Computed values

r2SCAN+rVV10 run on clean Ge(100)-p(2×2) with buckled dimers, F atom (bonded to Ge of the surface) of reacted NF3 (split into F2N (on Ge) and F (on Ge)), coverage 0.78 per nm² (remark: other products may be lower) finished: bond length F-Ge (to the surface) = 1.75 Å, height above the adsorbate-free surface's top heavy atom = 1.2 Å
r2SCAN+rVV10 run on adsorbate-free Cu(111), F atom (bonded to Ge) of intact adsorbed GeF4, coverage 1.14 per nm² (remark: at best metastable, as a reacted form is lower) finished: bond length F-Ge = 1.71 Å, height above the adsorbate-free surface's top heavy atom = 3.8 Å